DFT results

C54 TiSi2 with P substituted on Si sites at the (131) twin boundary, substitution at the Si position 3.2 Å out of the GB plane, 1 solute/0.73 nm², a-axis shortest, c-axis longest / DFT-r2SCAN (remark: not checked against measurements) / segregation energy relative to a substitutional site in bulk TiSi2 (negative = favorable segregation): 0.12 eV